Computed values

Q: What does MACE-MPA-0 (machine-learned potential) give for W3Ag (space group P2/m, #10) (at 5 GPa)?
A: The cell volume per atom is 15.8 Å³ per atom.